| Compound | Symmetry | System | Method | Formation energy [eV] |
|---|---|---|---|---|
| demicheleite-(Cl) (BiSCl) | Pnma | neutral S vacancy, 24-atom cell, from the pure elements | SevenNet-0+D3(BJ) (machine-learned potential) | 1.70 |
| rock-salt NbC | Fm-3m | neutral N interstitial, 54-atom cell, C-rich | MACE-MPA-0 (machine-learned potential) | 3.07 |